Simulation summary

* Mo2 Se3 Te5 W2 (Cm, #8), at 2 gigapascals: B3PW91 computed VBM–CBM gap 1.53 eV
* Co-Pt-Ni compound CoPt$_{2}$Ni$_{9}$ (P4/mmm, #123): r2SCAN meta-GGA net magnetization 0.78 μ_B/atom
* C4 Ge4 Pb1 Si6 Sn1 (Amm2, #38): optB86b-vdW density of states N(E) averaged over approximately E$_{F}$ ± 0.4 eV 0.247 states/eV per atom
* Ge2 N2 O1 (Cmc2$_{1}$, #36), [100] axis strained uniaxially by +1.5%: HSE06+BSE index of refraction at 589 nm (excitons included) 2.088; vs experimental value: Ge2 N2 O1 (phase not stated): refractive index 1.8 (film, GeO2 layer nitrided by long ammonia anneal)